Computed values

Task: estimate the PBE0 result for Al₂PSb (space group Pmc2₁) (+1% equibiaxial strain in (001), other strain components zero).
Answer: calculated lowest direct bandgap 2.094 eV